First-principles data

We ran r2SCAN on orthorhombic Cs₂Zn₃GeSb₄ [C222] and found that its enthalpy of formation is -0.30 eV atom⁻¹.
We ran r2SCAN+rVV10 on cubic PrSn₃ [Pm-3m] and found that its theoretical density is 7.69 g/cc, its E_hull (compound itself excluded from the hull) is 29 meV/atom and its Fermi-level density of states is 0.63 per eV per atom.
When rhombohedral AlGeTe [R-3m] is calculated with r2SCAN+D4, the average volume per atom is 28.3 A^3/atom.
When tetragonal BaZnBi₂ [I4/mmm] is calculated with PBEsol, the average volume per atom is 30.7 A^3/atom.
When the hexagonal Zr₂Fe₃Ge(0001) surface [P6₃/mmc] is calculated with r2SCAN, the E_surf is 2.25 J m-2.
We ran r2SCAN+rVV10 on the (131) surface of Ca2Au2Bi [Cmmm] and found that its E_surf is 0.84 J m-2.
When the (0001) surface of Yb2Zn17 [R-3m] is calculated with r2SCAN (remark: on the YbZn3 side of (0001), C next to Yb, H to Yb and Zn), the CH₄ dissociation barrier relative to the adsorbed molecule at the r2SCAN level is 1.50 eV, the dissociative adsorption barrier of gas-phase CH₄ (r2SCAN) is 1.298 eV and the CH₄ dissociation TS energy (r2SCAN) is 1.30 eV.
When tetragonal Cd₃BeSe₄ [I-42m] is calculated with the study of doping limits (r2SCAN, against HSE06's band edges), the n-type doping limit below the CBM is -0.49 eV, the p-type Fermi level limit above Ev is -0.22 eV and the minimum of the electron and hole doping limits is -0.49 eV.